DFT results

ordered SnS0.4Te0.6 (R-3m, No. 166) was studied in PBEsol, where its calculated E_gap equals 0.00 eV.